First-principles data

Formula, Case, Method, Remark, Result
amorphous InGaO_x (In/Ga = 3/1), H on metal at an O vacancy holding one H (charge +1), DFT (r2SCAN), "such values missed their lab check, which had only other elements; a learned potential made the glass; some sites aren't minima in HSE06; some sites include a lasting rearrangement of the glass", "unsigned quadrupolar coupling C_Q of the ²H nucleus, average of 24 sites 0.047 MHz; smallest ²H NMR quadrupolar coupling magnitude C_Q in a set of 24 sites 0.023 MHz; largest absolute ²H quadrupole coupling constant C_Q among 24 sites 0.082 MHz; 1σ scatter of absolute ²H C_Q values over 24 sites 0.018 MHz; mean absolute value of C_Q(H-2) over the 9 sites bonded to 2 In 0.040 MHz; mean absolute value of C_Q(H-2) over the 5 sites bonded to 3 In 0.029 MHz"
amorphous InZnO_x (In/Zn = 5/1), H on metal at an O vacancy holding one H (charge +1), DFT (r2SCAN), "such values missed their lab check, which had only other elements; a learned potential made the glass; some sites include a lasting rearrangement of the glass", site-averaged ²H quadrupolar coupling magnitude abs(C_Q) over 4 sites bonded to 1 In and 1 Zn 0.058 MHz